First-principles data

compound; symmetry; theory; result
Ti6TaMoGe4; C2/m, no. 12; HSE12s+SOC; "N(E) within ~0.4 eV of E_F 0.588 states/eV per atom; energy relative to the composition-weighted average of Ti3MoGe2 and Ti3TaGe2 in their Cmmm forms 6.960 meV atom⁻¹"
HfV2PtS8; C2/m; PBEsol; "N(E) within ~0.4 eV of E_F 0.454 states/eV per atom; DOS spin polarization near E_F 47.88 %; modulus of rigidity (Hill average) 26.06 GPa; E_Hill 66.04 GPa; largest local magnetic moment (spin contribution) 0.893 Bohr magnetons; Hill-averaged Poisson ratio 0.267"